DFT results

With HSE06, we obtain for N_Ga in gallium(III) nitride (charge +1, spin 1/2, about C3v symmetry, nucleus: Ga with 4 N at 1.87 to 1.96 Å, 3.51 Å from the atom with the most spin, mean of 3 alike) (remark: the isotropic part lacks core polarization) an A_iso(⁶⁹Ga) of -28.1 MHz and an anisotropic part (A∥ − a_iso)/2 of the ⁶⁹Ga hyperfine interaction of -0.78 MHz.

Calculations on Cr on Ga's site in beta-Ga2O3 in C2/m (charge +2, spin 1/2, on the Ga site with 4 O at a mean 1.84 Å, about Cs symmetry, nucleus: Ga with 6 O at 1.91 to 2.14 Å, 3.4 Å from the atom with the most spin, mean of 2 alike) with r²SCAN on HSE06 geometries (remark: the isotropic part lacks core polarization; in a test radical the isotropic part was over 25% off the all-electron value) yield an A_iso(⁶⁹Ga) of 10.5 MHz and an anisotropic part (A∥ − a_iso)/2 of the ⁶⁹Ga hyperfine interaction of 0.48 MHz.

With DD-PBE0 on HSE06 geometries, we obtain for the N_O-V_In associate in IGZO in P2/m (Ga and Zn ordered in rows, charge 0, spin 1, on the In site with 6 O at a mean 2.19 Å and the O site with 1 Ga and 3 In at a mean 2.15 Å, about C1 symmetry, nucleus: Ga with 5 O at 1.86 to 2.09 Å, 4.49 Å from the atom with the most spin) (remark: the isotropic part lacks core polarization) an A_iso(⁶⁹Ga) of -2.12 MHz and an anisotropic part (A∥ − a_iso)/2 of the ⁶⁹Ga hyperfine interaction of 0.18 MHz.